First-principles data

Calculations on ZnTa2O6 (space group P42/mnm) (-1.6% uniaxial strain along [110]) with PBE yield an average Poisson strain of 0.291 %.

With MACE-MPA-0 (machine-learned potential), we obtain for half-Heusler ZrCoAs a ΔEf of -0.82 eV per atom.